Crystal	Space group	System	Functional	Computed bandgap [eV]	measured
Sc$_6$ZnSe$_5$	C2/m	(010)-oriented surface, 17.2 Å film	HISS	0.0	-
alpha-cristobalite SiO2	P41212	-	hybrid DFT (HSE06)	7.4	SiO2 (quartz, P3121): band gap = 9.0 eV (approximate)